Computed values

| compound | system | theory | sum of Hf atomic spin populations [electrons] | sum of O atomic spin populations [electrons] | sum of Ti atomic spin populations [electrons] | sum of Zr atomic spin populations [electrons] |
|---|---|---|---|---|---|---|
| monoclinic hafnia | complex formed by a titanium substitutional on hafnium and a zirconium substitutional on hafnium, q = -2, S = 1, approximate C1 symmetry | HSE06 | 0.10 | 0.27 | 1.61 | 0.02 |